Simulation summary

- NiAs$_{2}$, film with its surfaces parallel to the (001) planes, ~9 Å thick, outermost Ni replaced by Pd: rev-vdW-DF2 computed band gap 0.00 eV
- ordered W$_{0.5}$Mo$_{0.5}$ [Cmmm, #65]: EAM (force field) atomic volume 15.8 A^3/atom
- FeB-type HfSi [Pnma], (010) surface, 3.8 Å film: PET-OMAD-S (machine-learned potential) specific surface energy 2.08 J/m²
- MnFeCo [Fmm2, #42], (100) surface plane, 5.5 Å thick film: DFT-PBE magnetic moment 2.34 Bohr magnetons per atom
- YNbO$_{4}$ [P2$_{1}$, #4], (100) surface plane, 15.6 Å thick film: DFT-PBE conduction band minimum below the vacuum level 3.91 eV
- ordered AlAs$_{0.25}$P$_{0.75}$ [P-43m, #215]: DFT-PBE average electron effective mass 0.30 m₀
- ordered Al$_{0.5}$Ga$_{0.5}$P [Cm, #8]: DFT-r2SCAN hole eff. mass (directional harmonic avg.) 0.319 m₀
- Hg2ZnTeS2 [Imm2], (100) surface, 6.4 Å film: DFT-r2SCAN ⟨d$_{NN}$⟩ 2.430 Å, distance between the top and bottom atomic planes of the slab 4.683 Å, minimum nearest-neighbour distance 2.247 Å
- SiC [Imm2], neutral Cu interstitial, 30-atom cell, Si-rich: PET-OMat-S (machine-learned potential) energy of formation 2.48 eV
- ordered Si$_{0.5}$Sn$_{0.5}$ [P6$_{3}$/mmc, #194], (0001) surface plane, H-passivated thin film, t = 13.8 Å: DFT-PBEsol conduction band minimum below the vacuum level 4.08 eV
- GaInPSb [R3m, #160], (11-20) surface plane, 6.4 Å thick film: DFT-PBEsol ⟨d$_{NN}$⟩ 2.463 Å, distance between the top and bottom atomic planes of the slab 4.885 Å, minimum nearest-neighbour distance 2.308 Å
- Sc$_{2}$BC$_{2}$ [I4/mmm, #139]: PET-OMat-S (machine-learned potential) atomic volume 11.9 A^3/atom
- tetragonal WSi$_{2}$, (100) surface plane, 9.7 Å thick film: DFT-PBE workfunction 4.91 eV [experimental value: WSi2 (I4/mmm): work function = 4.7 eV (300 K)]
- Sn2S2SeTe [P3m1], neutral H interstitial, 36-atom cell: PBE+D3(BJ) greatest distance moved by any host atom 0.256 Å
- In [P6$_{3}$/mmc, #194], (0001) surface plane, 8.3 Å thick film: DFT-PBE workfunction 3.91 eV [experimental value: In (phase not stated): work function = 4.12 eV (polycrystal or average over low-index faces)]
- In3PSb2 [P3m1], (11-20) surface, 6.7 Å film: DFT-PBEsol ⟨d$_{NN}$⟩ 2.681 Å, distance between the top and bottom atomic planes of the slab 5.231 Å, minimum nearest-neighbour distance 2.519 Å